Relaxed structures from a DFT study of interstitial O near the interface of amorphous Al2O3 on β-Ga2O3(-201)

They can include metastable forms and reference structures, such as a clean host or a free molecule. Learned potentials proposed many of the starting structures, and made any amorphous part.

A periodic cell (Al48Ga60O163, charge -1, net moment 1 μB), relaxed in r2SCAN:
271
Lattice="10.5862 0 0 0.3246 10.5813 0 0 0 25.3893" pbc="T T T"
Al 0.451 9.909 0.036
Ga 5.958 8.663 0.129
Ga 3.662 6.642 0.214
Ga 7.826 0.123 0.433
Ga 9.868 2.239 0.35
Ga 1.678 4.22 0.445
O 3.37 4.837 0.822
O 5.435 6.925 0.789
O 7.594 9.056 1.04
O 0.973 2.656 1.094
O 0.381 5.495 1.079
O 4.749 9.931 1.109
O 9.584 0.453 1.189
O 3.87 1.89 1.239
O 6.198 3.997 1.159
O 8.373 6.115 1.169
O 6.643 1.414 1.27
O 2.599 7.676 1.286
O 10.482 8.474 1.317
O 1.841 10.412 1.315
O 8.811 3.37 1.42
Ga 6.455 5.869 2.019
Ga 4.338 3.747 2.085
Ga 2.074 1.586 2.231
Ga 8.687 8.008 2.189
Ga 3.205 9.258 2.172
Ga 1.034 7.171 2.251
Ga 5.064 0.777 2.421
Ga 7.269 2.884 2.486
Ga 9.382 4.93 2.484
Ga 10.841 10.099 2.635
O 4.939 5.293 3.123
O 2.765 3.196 3.159
O 7.119 7.345 3.155
O 3.316 0.373 3.299
O 5.504 2.513 3.333
O 9.894 6.703 3.26
O 7.665 4.625 3.359
O 2.078 6.014 3.418
O 4.291 8.171 3.408
O 1.491 8.821 3.408
O 0.63 1.064 3.488
O 9.256 9.432 3.455
O 6.459 10.239 3.502
O 8.33 1.748 3.595
O 10.528 3.913 3.568
Ga 3.788 6.481 3.955
Ga 5.988 8.521 4.014
Ga 1.666 4.344 4.069
Ga 7.794 0.087 4.159
Ga 10.012 2.252 4.152
Ga 9.763 6.886 5.136
Ga 3.204 0.526 5.158
Ga 5.391 2.649 5.196
Ga 7.569 4.769 5.211
Ga 1.392 8.959 5.253
O 4.912 0.956 5.704
O 7.092 3.077 5.742
O 9.28 5.204 5.713
O 0.867 7.276 5.722
O 3.086 9.43 5.733
O 2.073 1.728 5.948
O 4.236 3.852 5.919
O 1.51 4.492 5.924
O 6.418 5.97 5.927
O 3.682 6.605 5.852
O 8.617 8.065 5.937
O 5.874 8.709 5.888
O 7.698 0.263 5.994
O 9.884 2.395 5.994
O 10.803 10.178 5.967
Ga 4.87 5.386 6.94
Ga 1.92 6.234 6.945
Ga 4.122 8.354 6.931
Ga 0.519 1.145 6.988
Ga 8.123 2.035 7.021
Ga 2.699 3.262 6.97
Ga 10.306 4.148 6.982
Ga 7.065 7.494 6.956
Ga 9.246 9.598 6.99
Ga 6.274 10.491 6.973
O 2.55 7.783 7.926
O 9.337 0.786 7.997
O 6.564 1.452 8.003
O 0.946 2.919 7.979
O 8.749 3.581 8.007
O 3.133 5.029 7.97
O 0.366 5.667 7.981
O 5.3 7.129 7.964
O 7.471 9.235 7.978
O 4.735 9.897 7.961
O 1.579 0.062 8.177
O 3.759 2.196 8.175
O 5.921 4.318 8.187
O 8.106 6.419 8.182
O 10.303 8.519 8.18
Ga 3.268 0.518 8.748
Ga 1.411 8.963 8.745
Ga 5.425 2.655 8.801
Ga 7.595 4.769 8.81
Ga 9.794 6.852 8.773
Ga 0.829 3.087 9.848
Ga 3.025 5.171 9.849
Ga 5.206 7.27 9.843
Ga 7.356 9.39 9.85
Ga 9.235 0.927 9.87
O 0.367 1.383 10.33
O 9.065 9.805 10.346
O 2.543 3.484 10.377
O 4.722 5.594 10.406
O 6.904 7.697 10.396
O 5.884 0.03 10.594
O 3.165 0.681 10.591
O 8.087 2.129 10.648
O 10.251 4.278 10.609
O 1.864 6.367 10.599
O 9.674 7.003 10.62
O 4.043 8.469 10.578
O 1.294 9.112 10.59
O 5.329 2.801 10.655
O 7.498 4.908 10.665
Ga 1.43 0.321 11.555
Ga 2.487 7.899 11.633
Ga 10.112 8.723 11.592
Ga 4.676 10.01 11.637
Ga 6.508 1.555 11.661
Ga 3.568 2.452 11.68
Ga 8.712 3.699 11.667
Ga 5.734 4.56 11.72
Ga 0.309 5.795 11.68
Ga 7.918 6.662 11.716
O 10.629 10.435 12.369
O 2.004 1.839 12.612
O 2.952 9.666 12.599
O 4.759 1.206 12.712
O 6.971 3.316 12.733
O 4.155 4.006 12.666
O 9.141 5.44 12.745
O 6.342 6.11 12.685
O 0.702 7.488 12.676
O 8.583 8.212 12.66
O 7.546 0.461 12.835
O 9.785 2.631 12.83
O 1.366 4.694 12.826
O 5.76 8.927 12.794
O 3.498 6.885 12.912
Ga 9.216 0.981 13.345
Ga 0.89 3.034 13.444
Ga 2.999 5.211 13.481
Ga 5.183 7.324 13.467
Ga 7.418 9.366 13.464
O 0.828 9.589 14.076
Al 2.7 9.824 14.403
Al 4.683 1.198 14.54
Al 6.951 3.38 14.542
Al 0.547 7.809 14.544
Al 9.173 5.544 14.586
O 4.454 10.125 14.882
O 6.339 1.755 14.966
O 8.613 3.89 15.025
O 0.227 6.065 15.051
O 9.25 0.992 15.183
O 5.737 4.551 15.182
O 2.257 8.223 15.207
O 1.62 0.569 15.327
O 0.833 3.159 15.271
O 2.968 5.137 15.302
O 8.018 6.675 15.289
O 5.347 7.393 15.308
O 7.251 9.538 15.286
O 3.64 2.391 15.365
O 9.92 8.714 15.617
Al 10.859 10.348 15.795
Al 6.473 6.106 15.902
Al 4.172 3.956 16.034
Al 5.513 9.093 16.143
Al 7.245 0.706 16.195
Al 1.991 2.048 16.241
Al 9.658 2.77 16.227
Al 1.3 5.152 16.357
Al 8.449 8.437 16.591
O 5.548 0.199 17.016
O 7.932 2.344 16.986
Al 2.353 8.301 16.983
O 0.169 1.575 17.173
O 10.383 4.284 17.192
O 2.524 3.962 17.341
O 3.953 9.062 17.3
O 1.115 9.555 17.347
O 6.92 5.262 17.386
O 1.502 6.756 17.378
O 6.706 8.105 17.366
O 8.486 10.254 17.376
O 2.651 1.153 17.712
O 5.058 3.588 17.654
O 9.262 7.2 17.791
Al 4.061 0.148 17.944
Al 6.95 3.423 18.067
Al 1.058 0.487 18.238
Al 8.181 5.927 18.38
Al 3.695 4.047 18.671
Al 0.296 7.364 18.71
Al 7.684 0.48 18.914
Al 10.17 4.089 18.916
O 8.414 4.238 19.02
O 6.565 1.914 19.14
Al 6.566 8.228 19.135
O 4.041 5.498 19.647
O 10.676 5.712 19.59
O 2.056 7.91 19.626
O 4.376 0.399 19.706
O 7.411 6.758 19.744
O 4.869 8.277 19.741
O 7.45 9.578 19.815
O 1.073 0.174 19.92
O 0.401 2.868 19.892
O 10.264 8.567 19.926
O 9.033 0.659 19.977
O 3.443 2.904 20.002
Al 3.535 7.13 20.111
Al 5.175 2.043 20.285
Al 1.895 3.029 20.827
Al 1.191 9.122 20.817
Al 4.379 9.661 20.802
Al 10.464 1.252 20.896
Al 9.015 9.554 20.895
O 5.772 3.692 20.98
Al 4.964 5.257 21.327
Al 0.284 5.771 21.332
Al 7.935 6.447 21.407
O 1.624 4.611 21.693
O 4.031 6.814 21.798
O 2.866 9.409 21.762
O 9.194 5.196 21.861
O 8.618 7.974 21.938
O 10.575 10.206 21.938
O 5.397 1.449 21.986
O 1.542 1.781 21.961
O 0.871 7.267 22.017
O 6.351 6.194 22.09
O 5.482 9.281 22.119
O 9.461 2.173 22.263
O 8.116 10.474 22.38
Al 6.124 0.028 22.757
Al 5.582 3.11 22.771
O 4.254 4.373 22.778
Al 5.439 7.596 22.833
Al 8.861 3.7 22.913
Al 9.244 0.606 23.229
Al 2.614 4.725 23.179
O 7.165 3.673 23.508
Al 3.072 9.374 23.548
Al 1.716 1.684 23.68
Al 0.947 7.336 23.74
Al 8.595 8.272 23.679
O 6.885 7.932 23.998
O 3.031 0.493 24.105
O 2.041 3.368 24.164
O 2.153 6.09 24.236
O 4.223 8.107 24.191
O 9.834 7.016 24.257
O 1.503 8.917 24.269
O 0.22 0.997 24.372
O 5.245 2.386 24.417
O 9.734 4.114 24.421
O 9.402 9.694 24.428
O 6.168 10.466 24.514
O 8.242 1.645 24.692
Al 4.461 0.938 25.15
Al 6.794 2.844 25.155
Al 9.563 5.629 25.305

A periodic cell (Al48Ga60O163, charge -1, net moment 1 μB), relaxed in r2SCAN:
271
Lattice="10.5862 0 0 0.3246 10.5813 0 0 0 25.3893" pbc="T T T"
Al 0.473 9.917 0.043
Ga 5.966 8.675 0.136
Ga 3.682 6.645 0.224
Ga 7.838 0.136 0.44
Ga 9.884 2.239 0.365
Ga 1.694 4.22 0.463
O 3.388 4.84 0.808
O 5.452 6.932 0.778
O 7.614 9.06 1.025
O 0.989 2.653 1.087
O 0.407 5.503 1.073
O 4.765 9.944 1.098
O 9.598 0.461 1.186
O 3.885 1.899 1.234
O 6.209 4.009 1.155
O 8.393 6.126 1.158
O 6.658 1.428 1.257
O 2.611 7.686 1.274
O 10.499 8.485 1.306
O 1.855 10.418 1.31
O 8.808 3.382 1.394
Ga 6.463 5.875 2.022
Ga 4.348 3.753 2.088
Ga 2.086 1.588 2.237
Ga 8.698 8.012 2.19
Ga 3.217 9.262 2.172
Ga 1.048 7.177 2.25
Ga 5.071 0.783 2.426
Ga 7.275 2.891 2.489
Ga 9.387 4.94 2.485
Ga 10.851 10.101 2.64
O 2.768 3.204 3.149
O 4.946 5.3 3.119
O 7.127 7.35 3.147
O 3.324 0.373 3.295
O 5.511 2.515 3.329
O 9.904 6.709 3.253
O 7.672 4.629 3.353
O 2.086 6.019 3.417
O 4.298 8.175 3.406
O 1.502 8.822 3.405
O 9.264 9.436 3.449
O 0.639 1.067 3.486
O 6.467 10.241 3.495
O 8.339 1.752 3.586
O 10.534 3.915 3.557
Ga 3.796 6.484 3.964
Ga 5.995 8.522 4.02
Ga 1.67 4.349 4.074
Ga 7.801 0.091 4.159
Ga 10.019 2.255 4.154
Ga 9.761 6.884 5.132
Ga 3.202 0.52 5.157
Ga 5.387 2.646 5.194
Ga 7.568 4.769 5.208
Ga 1.391 8.952 5.251
O 4.907 0.953 5.71
O 7.087 3.078 5.743
O 9.277 5.204 5.72
O 0.861 7.274 5.736
O 3.079 9.428 5.746
O 4.229 3.845 5.924
O 1.5 4.488 5.934
O 6.414 5.968 5.931
O 3.674 6.606 5.865
O 8.613 8.061 5.938
O 5.87 8.711 5.898
O 7.695 0.261 5.994
O 2.068 1.72 5.952
O 9.879 2.39 5.996
O 10.798 10.171 5.966
Ga 4.864 5.381 6.934
Ga 4.11 8.35 6.942
Ga 0.512 1.135 6.979
Ga 8.117 2.028 7.013
Ga 2.69 3.252 6.966
Ga 10.3 4.145 6.985
Ga 1.91 6.233 6.957
Ga 7.062 7.491 6.954
Ga 9.242 9.592 6.981
Ga 6.265 10.481 6.974
O 9.329 0.776 8
O 6.559 1.442 8.005
O 0.932 2.899 7.987
O 8.744 3.571 8.014
O 3.122 5.019 7.978
O 0.362 5.659 8.006
O 5.292 7.121 7.971
O 2.54 7.778 7.959
O 7.472 9.229 7.988
O 4.728 9.887 7.981
O 1.551 0.066 8.206
O 3.735 2.192 8.199
O 5.903 4.322 8.202
O 8.094 6.426 8.206
O 10.281 8.528 8.209
Ga 3.25 0.506 8.753
Ga 5.417 2.646 8.783
Ga 7.588 4.763 8.798
Ga 9.788 6.854 8.782
Ga 1.392 8.963 8.765
Ga 0.802 3.044 9.841
Ga 3.004 5.149 9.84
Ga 5.19 7.254 9.833
Ga 7.362 9.37 9.848
Ga 9.207 0.915 9.854
O 0.318 1.36 10.406
O 2.503 3.471 10.403
O 4.689 5.59 10.439
O 6.876 7.691 10.424
O 9.051 9.814 10.419
O 5.875 0 10.598
O 3.125 0.64 10.613
O 8.046 2.12 10.618
O 5.305 2.78 10.648
O 10.228 4.237 10.62
O 1.849 6.339 10.635
O 9.681 7.005 10.649
O 4.029 8.443 10.612
O 1.264 9.098 10.626
O 7.484 4.905 10.667
Ga 1.361 0.281 11.616
Ga 6.494 1.534 11.632
Ga 3.542 2.41 11.641
Ga 8.677 3.657 11.643
Ga 0.281 5.766 11.645
Ga 2.475 7.871 11.631
Ga 4.66 9.991 11.61
Ga 5.718 4.535 11.702
Ga 7.906 6.646 11.698
Ga 10.095 8.744 11.662
O 2.002 1.805 12.642
O 2.883 9.605 12.645
O 10.717 10.29 12.641
O 4.722 1.165 12.682
O 6.95 3.312 12.719
O 4.151 3.947 12.671
O 9.149 5.442 12.737
O 6.347 6.072 12.719
O 0.729 7.518 12.741
O 8.54 8.185 12.674
O 7.527 0.461 12.835
O 9.722 2.571 12.823
O 1.315 4.683 12.838
O 5.711 8.93 12.836
O 3.484 6.847 12.938
Ga 9.22 0.901 13.369
Ga 0.83 3.004 13.371
Ga 2.988 5.148 13.437
Ga 7.391 9.373 13.444
Ga 5.18 7.29 13.452
Al 2.81 9.718 14.404
Al 4.618 1.218 14.477
Al 6.909 3.406 14.52
Al 9.175 5.511 14.541
Al 0.653 7.587 14.536
O 6.235 1.802 14.9
O 4.448 10.147 14.899
O 8.59 3.906 14.974
O 1.309 0.236 15.12
O 0.226 5.947 15.091
O 2.233 8.203 15.128
O 9.059 0.952 15.225
O 0.723 2.912 15.205
O 5.681 4.542 15.206
O 3.496 2.312 15.347
O 2.892 5.055 15.255
O 8.035 6.671 15.301
O 5.378 7.407 15.31
O 10.074 8.684 15.274
O 7.317 9.549 15.3
Al 6.436 6.073 15.887
Al 1.832 1.724 16.012
Al 7.163 0.842 16.104
Al 4.053 3.897 16.077
Al 10.614 10.289 16.066
Al 9.604 2.746 16.173
Al 5.603 9.098 16.163
Al 1.349 5.134 16.428
Al 8.551 8.188 16.357
O 7.822 2.506 16.864
Al 2.41 8.262 16.931
O 5.515 0.247 16.961
O 0.085 1.347 17.102
O 10.461 4.156 17.175
O 1.55 6.752 17.339
O 3.992 9.034 17.255
O 9.25 9.695 17.285
O 2.608 4.142 17.413
O 6.884 5.332 17.416
O 6.814 8.168 17.36
O 1.157 9.424 17.406
O 7.981 0.144 17.532
O 2.571 1.048 17.553
O 5.057 3.565 17.652
O 9.375 7.082 17.662
Al 4.047 0.151 17.899
Al 6.92 3.498 18.038
Al 1.048 0.395 18.265
Al 8.214 5.95 18.367
Al 3.762 4.135 18.708
Al 0.358 7.392 18.683
Al 10.201 4.093 18.908
O 8.442 4.261 18.971
Al 6.636 8.28 19.126
Al 7.619 0.631 19.197
O 6.552 2.022 19.189
O 10.728 5.717 19.561
O 2.092 7.886 19.634
O 4.36 0.448 19.657
O 4.146 5.558 19.669
O 7.519 6.83 19.73
O 4.924 8.334 19.716
O 1.117 0.153 19.942
O 0.432 2.864 19.874
O 10.289 8.553 19.927
O 7.48 9.627 19.867
O 9.098 0.688 20.026
O 3.45 2.951 19.993
Al 3.604 7.178 20.121
Al 5.131 2.114 20.304
Al 1.906 3.069 20.828
Al 4.418 9.712 20.795
Al 10.537 1.254 20.945
Al 1.226 9.079 20.855
Al 9.078 9.555 20.939
O 5.774 3.731 21.001
Al 0.325 5.808 21.31
Al 5.005 5.306 21.363
Al 7.99 6.49 21.409
O 1.657 4.645 21.69
O 9.237 5.225 21.836
O 4.081 6.866 21.805
O 2.912 9.424 21.757
O 5.394 1.473 21.972
O 1.576 1.804 21.956
O 0.904 7.312 22.007
O 8.659 8.012 21.968
O 10.616 10.202 21.956
O 6.401 6.244 22.069
O 5.532 9.319 22.097
O 9.512 2.197 22.269
O 8.144 10.541 22.36
Al 6.154 0.066 22.763
Al 5.605 3.139 22.787
O 4.285 4.419 22.803
Al 5.479 7.643 22.838
Al 8.898 3.725 22.913
Al 2.637 4.743 23.197
Al 9.262 0.635 23.253
O 7.198 3.691 23.499
Al 3.104 9.398 23.554
Al 1.738 1.701 23.689
Al 0.977 7.359 23.743
Al 8.624 8.271 23.721
O 6.91 7.95 24
O 3.061 0.518 24.096
O 2.059 3.383 24.161
O 2.184 6.122 24.218
O 4.263 8.149 24.185
O 9.868 7.024 24.253
O 1.529 8.941 24.26
O 0.244 1.007 24.368
O 5.28 2.399 24.413
O 9.767 4.14 24.406
O 9.421 9.71 24.422
O 6.194 10.485 24.508
O 8.269 1.653 24.681
Al 4.49 0.953 25.157
Al 6.829 2.862 25.166
Al 9.592 5.638 25.309

A periodic cell (Al48Ga60O163, charge -2), relaxed in r2SCAN:
271
Lattice="10.5862 0 0 0.3246 10.5813 0 0 0 25.3893" pbc="T T T"
Al 0.457 9.927 0.044
Ga 5.958 8.68 0.137
Ga 3.671 6.652 0.224
Ga 7.833 0.136 0.44
Ga 9.876 2.247 0.361
Ga 1.69 4.228 0.467
O 3.385 4.845 0.814
O 5.447 6.929 0.776
O 7.607 9.062 1.031
O 0.985 2.656 1.088
O 0.393 5.503 1.075
O 4.76 9.946 1.107
O 9.592 0.461 1.189
O 3.886 1.9 1.244
O 6.207 4.004 1.161
O 8.379 6.117 1.171
O 6.652 1.425 1.265
O 2.601 7.696 1.274
O 10.488 8.484 1.311
O 1.85 10.422 1.313
O 8.811 3.38 1.41
Ga 6.462 5.873 2.02
Ga 4.352 3.75 2.088
Ga 2.083 1.59 2.239
Ga 8.694 8.015 2.195
Ga 3.211 9.267 2.181
Ga 1.042 7.187 2.257
Ga 5.074 0.782 2.436
Ga 7.281 2.882 2.499
Ga 9.383 4.934 2.5
Ga 10.848 10.105 2.645
O 2.77 3.208 3.137
O 4.948 5.299 3.11
O 7.125 7.348 3.142
O 3.326 0.376 3.298
O 5.521 2.51 3.342
O 9.902 6.706 3.258
O 7.673 4.617 3.369
O 2.096 6.016 3.383
O 4.312 8.165 3.378
O 1.5 8.828 3.406
O 9.26 9.436 3.445
O 0.638 1.071 3.479
O 6.481 10.235 3.492
O 8.351 1.736 3.586
O 10.538 3.899 3.551
Ga 3.799 6.484 3.951
Ga 5.999 8.52 4.016
Ga 1.672 4.355 4.052
Ga 7.809 0.084 4.184
Ga 10.024 2.244 4.179
Ga 9.775 6.885 5.147
Ga 3.212 0.51 5.17
Ga 5.427 2.619 5.22
Ga 7.588 4.735 5.234
Ga 1.399 8.96 5.267
O 4.931 0.924 5.694
O 9.304 5.189 5.691
O 0.894 7.259 5.692
O 3.119 9.39 5.686
O 7.128 3.04 5.757
O 3.705 6.588 5.831
O 2.074 1.714 5.929
O 4.262 3.832 5.902
O 1.537 4.504 5.889
O 6.437 5.949 5.921
O 8.627 8.062 5.929
O 5.888 8.685 5.877
O 10.798 10.178 5.943
O 7.708 0.247 6.009
O 9.89 2.377 6.008
Ga 2.713 3.249 6.939
Ga 4.888 5.366 6.935
Ga 1.929 6.216 6.936
Ga 4.135 8.333 6.921
Ga 0.515 1.126 7.036
Ga 10.314 4.144 6.971
Ga 7.086 7.474 6.959
Ga 9.267 9.596 7.03
Ga 6.293 10.466 6.983
Ga 8.158 1.993 7.1
O 0.983 2.961 7.909
O 3.158 5.013 7.942
O 2.577 7.745 7.914
O 9.365 0.736 8.046
O 6.559 1.43 8.004
O 8.769 3.577 8.006
O 0.377 5.654 7.97
O 5.306 7.103 7.95
O 7.475 9.199 7.97
O 4.756 9.866 7.953
O 3.77 2.169 8.15
O 10.346 8.459 8.132
O 1.977 10.536 8.05
O 5.936 4.291 8.183
O 8.123 6.386 8.172
Ga 3.273 0.491 8.72
Ga 5.428 2.632 8.808
Ga 7.608 4.744 8.826
Ga 9.805 6.833 8.804
Ga 1.43 8.916 8.751
Ga 0.877 3.124 9.785
Ga 3.054 5.164 9.824
Ga 5.193 7.244 9.831
Ga 7.382 9.319 9.855
O 0.615 1.366 9.975
Ga 9.41 0.798 10.092
O 2.598 3.478 10.336
O 9.095 9.626 10.296
O 4.746 5.56 10.398
O 6.884 7.63 10.374
O 3.233 0.637 10.567
O 8.145 2.053 10.649
O 1.872 6.325 10.574
O 9.659 6.891 10.629
O 4.047 8.434 10.606
O 1.34 9.086 10.575
O 6.254 10.545 10.627
O 5.365 2.747 10.66
O 10.272 4.182 10.663
O 7.509 4.827 10.678
Ga 1.458 0.358 11.433
Ga 3.599 2.436 11.649
Ga 2.45 7.865 11.632
Ga 4.687 9.973 11.627
Ga 6.596 1.476 11.677
Ga 8.745 3.573 11.728
Ga 5.751 4.503 11.713
Ga 0.296 5.769 11.67
Ga 7.929 6.573 11.659
O 10.214 0.261 11.813
Ga 10.113 8.836 11.82
O 2.017 1.852 12.542
O 8.472 8.083 12.633
O 2.864 9.655 12.61
O 4.76 1.165 12.702
O 6.955 3.257 12.744
O 4.159 3.978 12.66
O 6.348 6.04 12.703
O 0.751 7.419 12.657
O 1.328 4.651 12.831
O 9.13 5.362 12.766
O 7.607 0.396 12.89
O 3.495 6.857 12.913
O 5.71 8.912 12.851
O 9.707 2.522 12.995
Ga 0.834 2.976 13.391
Ga 2.966 5.178 13.434
Ga 5.189 7.263 13.444
Ga 9.407 0.652 13.453
Ga 7.416 9.317 13.454
O 10.416 9.439 13.649
Al 2.755 9.795 14.381
Al 4.664 1.207 14.499
Al 6.919 3.347 14.539
Al 0.388 7.941 14.512
Al 9.159 5.522 14.573
O 4.447 10.147 14.921
O 6.285 1.742 14.995
O 1.392 0.405 15.077
O 8.545 3.916 15.08
O 10.748 6.128 15.069
O 2.081 8.331 15.124
O 0.766 3.015 15.249
O 5.672 4.497 15.21
O 9.068 0.991 15.284
O 3.552 2.35 15.336
O 2.89 5.106 15.253
O 5.332 7.359 15.312
O 7.266 9.465 15.311
O 7.984 6.649 15.353
Al 6.4 6.024 15.903
O 9.931 8.682 15.858
Al 1.887 1.796 15.991
Al 4.045 3.93 16.076
Al 5.532 9.066 16.146
Al 7.274 0.708 16.151
Al 9.617 2.763 16.191
Al 1.306 5.245 16.374
Al 10.29 10.364 16.427
Al 8.376 8.15 16.488
Al 2.26 8.381 16.901
O 7.899 2.359 17.025
O 5.602 0.144 17.066
O 0.061 1.439 17.188
O 10.431 4.245 17.175
O 3.898 9.074 17.252
O 2.602 4.218 17.407
O 6.842 5.26 17.435
O 1.465 6.842 17.363
O 6.702 8.09 17.388
O 8.63 10.348 17.386
O 1.065 9.57 17.508
O 2.618 1.136 17.564
O 5.037 3.518 17.676
O 9.218 7.117 17.83
Al 4.057 0.154 17.901
Al 6.909 3.415 18.076
Al 1.105 0.533 18.298
Al 8.106 5.906 18.439
Al 3.744 4.128 18.707
Al 0.279 7.391 18.71
Al 7.708 0.548 18.915
Al 10.181 4.117 18.898
O 8.418 4.24 19.026
Al 6.572 8.27 19.147
O 6.564 1.931 19.184
O 10.701 5.726 19.59
O 4.319 0.446 19.673
O 4.124 5.554 19.683
O 2.05 7.901 19.689
O 4.866 8.341 19.727
O 7.374 6.785 19.788
O 7.474 9.624 19.787
O 0.416 2.885 19.874
O 10.258 8.592 19.934
O 1.12 0.212 19.97
O 9.062 0.695 19.98
O 3.438 2.953 20.007
Al 3.559 7.172 20.125
Al 5.15 2.076 20.285
Al 1.893 3.075 20.83
Al 1.195 9.126 20.841
Al 4.371 9.715 20.801
Al 10.482 1.282 20.918
Al 9.021 9.596 20.898
O 5.772 3.718 20.995
Al 0.293 5.81 21.33
Al 4.989 5.297 21.356
Al 7.938 6.485 21.439
O 1.629 4.651 21.703
O 4.057 6.861 21.814
O 2.877 9.443 21.782
O 9.2 5.232 21.864
O 10.578 10.233 21.946
O 5.364 1.469 21.982
O 1.547 1.832 21.974
O 0.857 7.306 22.035
O 8.616 8.018 21.953
O 6.367 6.216 22.138
O 5.501 9.312 22.097
O 9.473 2.205 22.266
O 8.117 10.532 22.364
Al 6.126 0.061 22.755
Al 5.581 3.13 22.777
O 4.26 4.404 22.793
Al 5.448 7.638 22.844
Al 8.866 3.729 22.914
Al 9.244 0.636 23.237
Al 2.619 4.751 23.193
O 7.172 3.686 23.508
Al 3.078 9.404 23.566
Al 1.721 1.714 23.693
Al 8.604 8.287 23.7
Al 0.951 7.36 23.758
O 6.892 7.967 24.003
O 3.036 0.523 24.116
O 2.045 3.396 24.174
O 2.171 6.125 24.235
O 4.239 8.151 24.199
O 9.838 7.032 24.269
O 1.506 8.943 24.274
O 0.225 1.018 24.373
O 5.255 2.404 24.42
O 9.74 4.135 24.416
O 9.406 9.716 24.423
O 6.174 10.489 24.508
O 8.252 1.657 24.691
Al 4.475 0.955 25.159
Al 6.807 2.857 25.162
Al 9.573 5.637 25.314
